Crystal; System; Theory; Remark; C_Q(¹⁷O) [MHz]; Electric field gradient asymmetry parameter
InGaZnO4 (amorphous, quench rate = 3 K/ps); "O atom (bonded to 2 In and 1 Ga; 3.07 Å from the defect) at interstitial H (charge -1; as H on metal; nearest metals In at 1.7 Å, Zn at 2.5 Å, Ga at 2.7 Å, Ga at 2.7 Å and Ga at 3.6 Å)"; DFT-r2SCAN; "such values missed their lab check; a learned potential made the glass; usually not the lowest form at this charge; includes a lasting rearrangement of the glass"; 4.87; 0.71